Computed values

With PBEsol, we obtain for SnCdS₂ in R-3m, #166 (fixed PbCdS₂ cell) a lowest optical-branch frequency at the BZ center (negative for an imaginary mode) of 59.70 cm-1.

Calculations on a free-standing 2D crystal of zirconium disulfide (-1.5% uniaxial strain along the shortest lattice vector) with GFN1-xTB (tight binding) yield a strain energy per atom of 1.372 meV atom⁻¹ and a 2D uniaxial stress σ (positive in tension) of -0.714 N/m.

With LDA, we obtain for Th in Fm-3m (started as fcc) a density of states within about 0.2 eV of the Fermi energy of 1.323 states/eV per atom, a mean Fermi speed of 6.522 10⁵ m/s, a VRH shear modulus G of 41.28 GPa, an E_Hill of 101.6 GPa, a C11 of 91.06 GPa and a C12 of 48.78 GPa. Experimentally, it has a shear modulus of 28 GPa (fcc), a Young's modulus of 78.3 GPa (polycrystal, 298 K), a C11 of 79.08 GPa (α, fcc, single crystal, 160 K) and a C12 of 48.8 GPa (single crystal, 280 K).

Calculations on LiGaSSe in P3m1, #156 (fixed InGaSSe cell) with PBE+D3(BJ) yield an average nearest-neighbor distance ⟨dNN⟩ of 2.396 Å and an average Li-site bond length (4 nearest neighbors) of 2.400 Å.